DFT results

| Crystal | Symmetry | Functional | ΔHf [eV/atom] |
|---|---|---|---|
| Ni3La4Sb8 | No. 115 | r²SCAN+rVV10 | -0.9 |